Calculated properties

We ran PBEsol on HSE06 geometries on a Se_O center in m-ZrO2 (charge +1, spin 1/2, on the O site with 3 Zr at a mean 2.09 Å, about C1 symmetry, nucleus: Zr with 6 O at 2.05 to 2.28 Å and 1 Se at 2.54 Å, 2.54 Å from the atom with the most spin) (remark: this charge is never the stable one) and found that its ⁹¹Zr quadrupole coupling constant CQ is 32.0 MHz and its net unpaired spin inside the atomic Voronoi polyhedron is 0.032 electrons.